Ga2BAs3 [P3m1, #156] (under 0.5 GPa pressure) was studied in AM05, where its calculated E_gap equals 0.29 eV.